First-principles data

When a Ga atom (bonded to 5 O at 1.86 to 2.21 Å) in amorphous In-Ga oxide (In:Ga = 1:5) (defect-free, quenched sample 8) is calculated with r²SCAN with semicore states (remark: such values missed their lab check; a learned potential made the glass), the ⁷¹Ga quadrupolar coupling constant C_Q is -26.6 MHz.
When a Ga atom (bonded to 5 O; 3.96 Å from the defect) at an O vacancy (charge 0; the missing O was bonded to 3 Ga; nearest metals Ga at 1.2 Å, Ga at 1.7 Å, Ga at 2.6 Å, Ga at 3.1 Å and Ga at 3.1 Å) in amorphous Ga-Zn mixed oxide with a molar Ga-to-Zn ratio of 5:1 is calculated with LAK on r²SCAN geometries (remark: such values missed their lab check; a learned potential made the glass; includes a lasting rearrangement of the glass), the ⁷¹Ga quadrupolar coupling constant C_Q is -18.8 MHz.
We ran HSE06 on r²SCAN geometries on a Ga atom (with a share of the trapped electrons; neighbours O at 1.95, 2.01 and 2.14 Å; nearest metal Zn at 2.51 Å; 1.68 Å from the defect) at an O vacancy (charge 0; the missing O was bonded to 1 In, 1 Ga and 1 Zn; nearest metals Ga at 1.7 Å, Zn at 1.7 Å, In at 2.9 Å, Ga at 3.1 Å and Ga at 3.2 Å) in amorphous mixed oxide of indium, gallium and zinc in the atomic proportions 1:2:1 (remark: such values missed their lab check; a learned potential made the glass; includes a lasting rearrangement of the glass) and found that its ⁷¹Ga quadrupolar coupling constant C_Q is -35.0 MHz and its EFG asymmetry parameter η is 0.71.
When a Ga atom (bonded to 5 O at 1.84 to 2.04 Å) in Ga₂O₃ in the amorphous phase (defect-free, quenched sample 8) is calculated with r²SCAN with semicore states (remark: such values missed their lab check; a learned potential made the glass), the ⁷¹Ga quadrupolar coupling constant C_Q is 24.6 MHz.
When a Ga atom (neighbours O at 1.80, 1.83 and 1.85 Å; H at 1.70 Å; nearest metal Ga at 3.03 Å; 1.7 Å from the defect) at an O vacancy holding one H (charge +1; as H on metal; the missing O was bonded to 1 In and 3 Ga; nearest metals Ga at 1.9 Å, Ga at 1.9 Å, Ga at 2.4 Å, In at 2.7 Å and Ga at 3.2 Å) in amorphous In-Ga oxide (In:Ga = 1:2) is calculated with LAK on r²SCAN geometries (remark: such values missed their lab check; a learned potential made the glass), the ⁷¹Ga quadrupolar coupling constant C_Q is 17.0 MHz and the EFG asymmetry parameter η is 0.10.
When a Ga atom (bonded to 5 O at 1.85 to 2.06 Å) in amorphous mixed oxide of indium, gallium and zinc in the atomic proportions 1:4:1 (defect-free, quenched sample 7) is calculated with r²SCAN with semicore states (remark: such values missed their lab check; a learned potential made the glass), the ⁷¹Ga quadrupolar coupling constant C_Q is -17.1 MHz.
When a Ga atom (neighbours O at 1.82, 1.87 and 1.88 Å; H at 1.54 Å; nearest metal Ga at 2.72 Å; 1.54 Å from the defect) at an O vacancy with one H 3.5 Å away (charge -1; as H on metal; the missing O was bonded to 2 Ga and 1 Zn; the metals nearest to the vacant site are Ga at 1.3 Å, Ga at 1.8 Å, Zn at 2.1 Å, Ga at 3.2 Å and Ga at 3.5 Å) in amorphous Ga-Zn oxide (Ga:Zn = 2:1) is calculated with r²SCAN (remark: such values missed their lab check; a learned potential made the glass; metals trap two of the electrons), the ⁷¹Ga quadrupolar coupling constant C_Q is -25.8 MHz and the EFG asymmetry parameter η is 0.31.
When a Ga atom (bonded to 4 O; 2.87 Å from the defect) at an O vacancy (charge 0; the missing O was bonded to 2 Ga and 1 Zn; nearest metals Zn at 1.5 Å, Ga at 1.9 Å, Ga at 2.4 Å, Ga at 2.9 Å and Zn at 3.2 Å) in amorphous Ga-Zn mixed oxide with a molar Ga-to-Zn ratio of 1:2 is calculated with HSE06 on r²SCAN geometries (remark: such values missed their lab check; a learned potential made the glass; includes a lasting rearrangement of the glass), the ⁷¹Ga quadrupolar coupling constant C_Q is 9.5 MHz.
We ran r²SCAN on a Ga atom (bonded to 5 O; to 4 O without the defect; 2.64 Å from the defect) at an O vacancy (charge 0; the missing O was bonded to 3 Ga; nearest metals Ga at 1.6 Å, Ga at 2.5 Å, Zn at 2.6 Å, Ga at 2.6 Å and Ga at 3.3 Å) in amorphous In-Ga-Zn oxide (In:Ga:Zn = 1:3:2) (remark: such values missed their lab check; a learned potential made the glass) and found that its ⁷¹Ga quadrupolar coupling constant C_Q is -16.1 MHz and its EFG asymmetry parameter η is 0.58.
We ran r²SCAN with semicore states on a Ga atom (bonded to 4 O at 1.83 to 1.88 Å) (the lower in coupling of 2 such) in amorphous In-Ga-Zn oxide (In:Ga:Zn = 2:3:1) (defect-free, quenched sample 8) (remark: such values missed their lab check; a learned potential made the glass) and found that its ⁷¹Ga quadrupolar coupling constant C_Q is -8.4 MHz.
When a Ga atom (bonded to 5 O at 1.83 to 2.13 Å) in amorphous In-Ga-Zn oxide (In:Ga:Zn = 10:1:1) (defect-free, quenched sample 7) is calculated with LAK on r²SCAN geometries (remark: such values missed their lab check; a learned potential made the glass; the sign means little, as η is near 1), the ⁷¹Ga quadrupolar coupling constant C_Q is 16.1 MHz.
We ran LAK on r²SCAN geometries on a Ga atom (bonded to 4 O at 1.80 to 1.88 Å) (the lower in coupling of 2 such) in amorphous Ga-Zn mixed oxide with a molar Ga-to-Zn ratio of 1:1 (defect-free, quenched sample 7) (remark: such values missed their lab check; a learned potential made the glass) and found that its ⁷¹Ga quadrupolar coupling constant C_Q is -19.2 MHz.
When a Ga atom (bonded to 4 O at 1.82 to 1.90 Å) in amorphous Ga-Zn oxide (Ga:Zn = 1:5) (defect-free, quenched sample 7) is calculated with LAK on r²SCAN geometries (remark: such values missed their lab check; a learned potential made the glass), the ⁷¹Ga quadrupolar coupling constant C_Q is 6.8 MHz.